clean Ru(0001) surface, one impact of a neutral 25 eV F atom, normal incidence, impact parameters 0.77 Å to top-layer Ru and 1.30 Å to Ru at depth 2.0 Å, slab at 0 K, depth measured from the topmost host atom, positive inward
functional: r2SCAN molecular dynamics
remark: one trajectory, not a mean
distance from the projectile to its nearest atom (at 28.3 fs): 1.88 Å
distance from the projectile to its nearest atom (at 33 fs): 2.15 Å
distance from the projectile to its nearest atom (at 37.6 fs): 2.11 Å
distance from the projectile to its nearest atom (at 46.8 fs): 2.52 Å
distance from the projectile to its nearest atom (at 51.6 fs): 2.88 Å

bare Si(100), with buckled dimers (p(2×2)), one impact of a neutral 50 eV Ar atom, incident at 30° from the normal, on a line that passes 0.69 Å from Si at the top and 1.27 Å from Si 1.4 Å below the top, slab at 0 K, depths below the host's highest atom, negative above it
functional: r2SCAN molecular dynamics
remark: one trajectory, not a mean
distance from the projectile to its nearest atom (at 24.8 fs): 1.83 Å
distance from the projectile to its nearest atom (at 32.3 fs): 2.31 Å
distance from the projectile to its nearest atom (at 94.3 fs): 2.32 Å
distance from the projectile to its nearest atom (at 229.3 fs): 2.86 Å
distance from the projectile to its nearest atom (at 376.3 fs): 2.79 Å
distance from the projectile to its nearest atom (at 520.3 fs): 3.93 Å

bare (0001) surface of β-Si3N4 in a reconstructed form, one impact of a neutral 5 eV Cl atom, 0° off-normal, 0 K slab, initial line of flight 1.78 Å from N (z = 0.8 Å) and 0.46 Å from Si (z = 1.9 Å), depth z positive into the slab from the outermost host atom
functional: r2SCAN molecular dynamics
remark: one trajectory, not a mean
distance from the projectile to its nearest atom (at 1.3 fs): 3.41 Å
distance from the projectile to its nearest atom (at 12.9 fs): 2.89 Å
distance from the projectile to its nearest atom (at 24.1 fs): 2.43 Å
distance from the projectile to its nearest atom (at 35.8 fs): 2.10 Å
distance from the projectile to its nearest atom (at 47.1 fs): 1.84 Å
distance from the projectile to its nearest atom (at 61.1 fs): 2.21 Å

fluorinated monoclinic HfO2(-111), with 18.3 F per nm², one impact of a neutral 25 eV Br atom, incident along the normal, on a line that passes 1.14 Å from F 1.0 Å above the top and 1.30 Å from Hf 0.5 Å below the top, slab at 0 K, depths below the host's highest atom, negative above it
functional: r2SCAN molecular dynamics
remark: one trajectory, not a mean
distance from the projectile to its nearest atom (at 1.2 fs): 3.43 Å
distance from the projectile to its nearest atom (at 9.3 fs): 2.84 Å
distance from the projectile to its nearest atom (at 17.4 fs): 2.28 Å
distance from the projectile to its nearest atom (at 25.6 fs): 1.84 Å
distance from the projectile to its nearest atom (at 34.7 fs): 1.83 Å
distance from the projectile to its nearest atom (at 45.1 fs): 2.08 Å

a-SiO2 surface with 4.1 Si-CH3 moieties per nm², one impact of a neutral 25 eV Ar atom, normal incidence, b = 1.54 Å and 1.40 Å to O atoms at 3.2 Å and 5.8 Å below the top respectively, T_s = 0 K, depth counted from the highest atom of the host, positive below
functional: r2SCAN molecular dynamics
remark: one trajectory, not a mean; a learned potential made the glass
distance from the projectile to its nearest atom (at 36.7 fs): 2.21 Å
distance from the projectile to its nearest atom (at 42.9 fs): 1.94 Å
distance from the projectile to its nearest atom (at 72.2 fs): 1.69 Å
distance from the projectile to its nearest atom (at 106.7 fs): 2.51 Å
distance from the projectile to its nearest atom (at 243.2 fs): 2.43 Å
distance from the projectile to its nearest atom (at 340.7 fs): 2.31 Å

reconstructed variant of F-bearing amorphous Al2O3, one impact of a neutral 25 eV Ar atom, normal incidence at 0 K, aimed 0.1 Å off the highest Al, the path missing an F 1.3 Å above the top by 0.84 Å and a top-level Al by 0.10 Å, z measured downward from the host's highest atom, negative above it
functional: r2SCAN molecular dynamics
remark: one trajectory, not a mean; a learned potential made the glass
distance from the projectile to its nearest atom (at 63.4 fs): 2.60 Å
distance from the projectile to its nearest atom (at 91.9 fs): 2.35 Å
distance from the projectile to its nearest atom (at 120.9 fs): 2.95 Å
distance from the projectile to its nearest atom (at 146 fs): 3.42 Å
distance from the projectile to its nearest atom (at 173.7 fs): 3.90 Å

GaN(0001), with three Cl for every four top Ga atoms, one impact of a neutral 15 eV Ar atom, incident along the normal, on a line that passes 1.42 Å from Cl 1.8 Å above the top and 0.16 Å from Ga 0.1 Å below the top, slab at 0 K, depths below the host's highest atom, negative above it
functional: r2SCAN molecular dynamics
remark: one trajectory, not a mean
distance from the projectile to its nearest atom (at 1.3 fs): 3.69 Å
distance from the projectile to its nearest atom (at 8.9 fs): 3.10 Å
distance from the projectile to its nearest atom (at 16.6 fs): 2.55 Å
distance from the projectile to its nearest atom (at 24.7 fs): 2.13 Å
distance from the projectile to its nearest atom (at 30.3 fs): 2.04 Å
distance from the projectile to its nearest atom (at 34.4 fs): 2.12 Å

clean MgO(100) surface, one impact of a neutral 25 eV Ar atom, incident along the normal, aimed at a point 0.1 Å from the middle of the widest gap between the top atoms, on a line that passes 1.40 Å from O at the top and 1.45 Å from Mg at the top, slab at 0 K, depths below the host's highest atom, negative above it
functional: r2SCAN molecular dynamics
remark: one trajectory, not a mean
distance from the projectile to its nearest atom (at 37.1 fs): 1.92 Å
distance from the projectile to its nearest atom (at 80 fs): 2.42 Å
distance from the projectile to its nearest atom (at 129.6 fs): 2.21 Å
distance from the projectile to its nearest atom (at 149.4 fs): 2.91 Å
distance from the projectile to its nearest atom (at 158.6 fs): 3.27 Å
distance from the projectile to its nearest atom (at 176.8 fs): 4.18 Å

clean TiN(100) surface, one impact of a neutral 25 eV Cl atom, at normal incidence, trajectory 1.08 Å from the outermost N and 1.12 Å from Ti lying 0.2 Å below the top, 0 K substrate, depths referenced to the uppermost host atom, positive downward, negative above it
functional: r2SCAN molecular dynamics
remark: one trajectory, not a mean
distance from the projectile to its nearest atom (at 0.7 fs): 3.39 Å
distance from the projectile to its nearest atom (at 5.8 fs): 2.81 Å
distance from the projectile to its nearest atom (at 10.9 fs): 2.29 Å
distance from the projectile to its nearest atom (at 16.3 fs): 1.83 Å
distance from the projectile to its nearest atom (at 21 fs): 1.57 Å
distance from the projectile to its nearest atom (at 24.9 fs): 1.67 Å